Simulation summary

crystal; symmetry; system; method; result
silicon carbide (SiC); P63mc; Ti_Si at the Si core of the basal-plane 90° Shockley partial dislocation, 4H polytype, Burgers vector 1/3⟨1-100⟩, line along ⟨11-20⟩, glide plane (0001), core structure: glide set, with the single-period reconstruction, one defect per 12.3 Å of line; r2SCAN meta-GGA; "nearest-neighbor distance of Ti in bulk, q = 0 2 Å; Lowdin charge of Ti, bulk defect in charge state 0 1.18 e; relaxation volume in the bulk, charge state 0 5.3 Å³"
silicon (Si); Fd-3m; Ti_Si at the extrinsic Frank partial, Burgers vector 1/3⟨111⟩, line along ⟨110⟩, fault plane (111), core structure: 5/7 ring, with every atom fourfold, one defect per 15.4 Å of line; r2SCAN meta-GGA; "nearest-neighbor distance of Ti at the dislocation core, charge state 0 2.45 Å; Löwdin atomic charge of Ti at the dislocation core (defect charge state 0) 0.80 e; lowest-energy site to core center distance (q = 0) 1.8 Å; excess Voronoi volume of its most stable site in the clean dislocation core, for charge state 0 5.0 %"